DFT results

Crystal	System	Method	Remark	Core-level Ir 4f7/2 binding energy (from the Fermi level, calibrated to one measured line) [eV]	Core-level Ir 4f7/2 binding-energy shift (relative to the substrate's own line) [eV]
pristine Ir(111)	surface Ir atom (bonded to 9 Ir, and to N of the adsorbate; 0.1 Å above the adsorbate-free surface's top heavy atom) beside reacted SiH2(NEt2)2 (split into C8H20N2Si (on Ir) and 2 × H (on Ir)), at a coverage of 0.63/nm²	RPBE ΔSCF on r2SCAN+rVV10 geometries	its lab check passed, but had no case like this; other products may be lower	60.64	-0.17